| Formula | Space group | Functional | Result |
|---|---|---|---|
| Sn₃CoLa₃ | C2/m | DFT-r2SCAN | zz component of the Co electric-field-gradient tensor in its principal axis system -2.80 ×10²¹ V/m²; asymmetry parameter η of the Co EFG tensor 0.90; absolute value of eQV_zz/h at the cobalt nucleus 28.5 MHz; highest-frequency Co NQR line 5.56 MHz |
| AgCa₂Sr | Cmcm | DFT-r2SCAN | bulk modulus B 21 GPa |